DFT results

Compound & Space group & System & Functional & Result \\
\hline
Ba2MgSeO6 & Fm-3m & - & r2SCAN meta-GGA & absorption edge at α = 10 μm⁻¹ 6.288 eV; R(589 nm) 13.51 %; refractive index at a wavelength of 589 nm 2.153; optical constant k at λ = 589 nm 0.127; refractive index at a wavelength of 193 nm 2.551; optical constant k at λ = 193 nm 0.283 \\
TaW2Sn & Ama2 & - & AM05 & density of states N(E) averaged over approximately E_F ± 0.2 eV 0.459 states/eV per atom \\
Mg5Ag3 & Cmmm & - & r2SCAN meta-GGA & heat of formation -0.2 eV atom⁻¹ \\
Zn2SiO4-V & Imma & -3.6% biaxial strain in the (100) plane, other dimensions held & DFT (PBEsol) & average electron effective mass 0.33 m0 \\